Computed values

DFT-PBE gives ScTiN2 in Pmmn, No. 59 (+1% [010] uniaxial strain) an average volume per atom of 10.5 Å^3/atom.